First-principles data

Task: estimate the r2SCAN+rVV10 result for Ba2LuVO6 (Fm-3m).
Answer: net spin moment 0.00 μB/atom

Q: What does DFT-r2SCAN give for Cs2CaScI6 (P-6m2)?
A: The theoretical density is 4.17 g/cc, the energy relative to competing phases is 5 meV/atom and the E_coh is 3.19 eV atom⁻¹.